DFT results

With PET-OMAD-S (machine-learned potential), we obtain for ordered LiIn₀.₅Al₀.₅S₀.₅Se₁.₅ (space group P1, No. 1) a wavenumber of the lowest-lying optical phonon at the Brillouin zone centre (negative if imaginary) of 66.82 cm⁻¹. Calculations on RbNCO (space group R3m, No. 160) with vdW-DF2 yield a wavenumber of the lowest-lying optical phonon at the Brillouin zone centre (negative if imaginary) of 116.3 cm⁻¹. With SevenNet-l3i5 (machine-learned potential), we obtain for ZrTiCrC (space group P-6m2) (remark: doubtful: it relaxed to a cell whose proportions differ from the given one's by over 8%) a wavenumber of the lowest-lying optical phonon at the Brillouin zone centre (negative if imaginary) of 54.06 cm⁻¹. With PET-MAD-S 1.6 (machine-learned potential), we obtain for ordered CdS₀.₂₅Se₀.₂₅Te₀.₅ (space group I4̄2m, No. 121) a wavenumber of the lowest-lying optical phonon at the Brillouin zone centre (negative if imaginary) of 40.52 cm⁻¹. Calculations on Nb₃Co₈Zn (space group P3m1, No. 156) with PET-OMat-S (machine-learned potential) yield a wavenumber of the lowest-lying optical phonon at the Brillouin zone centre (negative if imaginary) of 71.48 cm⁻¹. Calculations on B₆NAs₅ (space group Pmm2, No. 25) with PET-OMat-S (machine-learned potential) yield a wavenumber of the lowest-lying optical phonon at the Brillouin zone centre (negative if imaginary) of -352.3 cm⁻¹. Calculations on BaSrCa2As2O (space group I4mm) with SevenNet-l3i5 (machine-learned potential) yield a wavenumber of the lowest-lying optical phonon at the Brillouin zone centre (negative if imaginary) of 62.34 cm⁻¹. With MACE-MPA-0 (machine-learned potential), we obtain for Ta₄FeZn (space group P4/mmm, No. 123) a wavenumber of the lowest-lying optical phonon at the Brillouin zone centre (negative if imaginary) of 42.31 cm⁻¹. With PET-MAD-S 1.6 (machine-learned potential), we obtain for Li2ZnSiS2Te2 (space group C2) a wavenumber of the lowest-lying optical phonon at the Brillouin zone centre (negative if imaginary) of 74.00 cm⁻¹. Calculations on In3Ga2AsSb4 (space group R3m) with PET-OMAD-S (machine-learned potential) yield a wavenumber of the lowest-lying optical phonon at the Brillouin zone centre (negative if imaginary) of 26.72 cm⁻¹. Calculations on ordered GeS₀.₅Te₀.₅ (space group R3m, No. 160) (ε_biax = +1.5% in the (0001) plane, all other strains zero) with optB88-vdW yield a wavenumber of the lowest-lying optical phonon at the Brillouin zone centre (negative if imaginary) of 53.96 cm⁻¹. Calculations on YCr₄C₄ (space group I4/m, No. 87) with SevenNet-0 (machine-learned potential) yield a wavenumber of the lowest-lying optical phonon at the Brillouin zone centre (negative if imaginary) of 142.1 cm⁻¹.